Crystal  Space group  System  Functional  Remark  Result
InSnSb  I4mm  on the lattice of InSnBi  LDA  doubtful  mean Fermi velocity 9.673 10⁵ m/s
trigonal BaGe4O9 (barium tetragermanate)  P321, No. 150  biaxial ε∥ = +1.6%, (11-20) plane  PBEsol  without LO-TO splitting  highest zone-center phonon frequency 868 cm⁻¹